Computed values

r²SCAN gives LaMnNi2 (P2/c) a volume per atom of 19 A^3/atom.
r²SCAN gives Fe7MnB4 (#38) a volume per atom of 9 A^3/atom.